Calculated properties

orthorhombic ZnAgSr in Imm2, No. 44
functional: DFT-PBEsol
remark: without LO-TO splitting
highest phonon wavenumber at q = 0 (without LO–TO splitting): 146 1/cm

VRuO4 in Cmmm, on the lattice of TaRuO4
functional: DFT-PBEsol
remark: doubtful; without LO-TO splitting
highest phonon wavenumber at q = 0 (without LO–TO splitting): 554 1/cm